DFT results

[HSE06 on r²SCAN+rVV10 geometries] magnesium- and titanium-codoped wurtzite GaN, with 16.7% and 16.7% of cation sites occupied, respectively, (0001) film at +2% biaxial strain, one quasi-random Ga32Mg8Ti8N48 cell, lowest unconstrained path found for polarization reversal in 48 formula units (remark: not checked against measurements): switching barrier E_b = 70.6 meV per formula unit
[PBEsol ΔSCF on r²SCAN geometries] o-Hf0.5Zr0.5O2 layer with TiN(111) contacts on both sides and a surplus of 5.6 O atoms per nm², O atom (bonded to 1 Si at 1.65 Å, 1 Zr at 2.11 Å and 1 Hf at 2.12 Å; bonded to the added Si; 3.8 Å into the orthorhombic Hf0.5Zr0.5O2 from the electrode's outer plane that the polarization points away from) at Si on Zr's site (3.2 Å into the orthorhombic Hf0.5Zr0.5O2 from the electrode's outer plane that the polarization points away from) in a stack (remark: atoms' shifts narrowly missed their lab check; one small model of the interface; the oxide has a head-to-head domain wall; the shift's zero is unsure by a few tenths of an eV): oxygen 1s binding-energy shift relative to the mean line of defect-free orthorhombic Hf0.5Zr0.5O2 atoms 3 to 5.5 Å from the metal = 0.40 eV, initial-state part of the O 1s shift (relative to the mean line 3 to 5.5 Å from the metal in the orthorhombic Hf0.5Zr0.5O2 without the defect) = -0.21 eV, final-state (screening) part of the O 1s shift (relative to the mean line 3 to 5.5 Å from the metal in the orthorhombic Hf0.5Zr0.5O2 without the defect) = 0.61 eV
[r²SCAN ΔSCF on r²SCAN+rVV10 geometries] F/a-HfO2 at 6.7 F atoms nm⁻², Ti atom (bonded to 4 Cl, and to O and F of the surface) of intact adsorbed TiCl4, coverage 0.84 per nm² (remark: not checked against measurements; one small patch, and a learned potential made the glass; the surface is metastable, as it has a lower form; a bond of the surface opens; less sure for a transition metal in a compound): initial-state contribution to the titanium 2p3/2 chemical shift from titanium with 4 bonded chlorine neighbours in TiCl4 vapour = 0.16 eV
[r²SCAN+rVV10//rev-vdW-DF2] H elimination from adsorbed CH2CHCH2 to adsorbed CH2CHCH on Si-terminated RhSi(011) (MnP-type, lattice axes b < a < c) carrying 6.3 Cl/nm², 1.58 nm² cell (remark: the same calculation in rev-vdW-DF2 missed its lab check on clean surfaces' barriers; the barrier may be too low, as DFT didn't follow the whole path): barrier height from the adsorbed reactant to the transition state = 1.03 eV, reverse barrier height, E_b,rev, from products at infinite separation on the surface = 1.32 eV, ΔE_a,app (covered − clean), with gas-phase reference states = 0.75 eV